First-principles data

At the r²SCAN level, Ag3GeO4 in P-43n, cubic shows an interband contribution to ε2 at 3 eV of 1.6 and an interband contribution to ε2 at 5 eV of 2.4.
According to r²SCAN, SrPdPtSi2 in I-4m2 has a volume of 18.5 Å^3/atom.